Simulation summary

Ti$_4$MoC$_4$N (space group #166), Ru$_\text{Mo}$, 1 in 4 | r2SCAN+SOC | density of states within about 0.4 eV of the Fermi energy 0.290 states/eV per atom
Zr2Sb (space group I4/mmm), (100) surface, 4.1 Å film | r2SCAN+SOC (remark: doubtful: it includes the strain energy of another functional's geometry) | γ$_{surf}$ 1.56 J m⁻²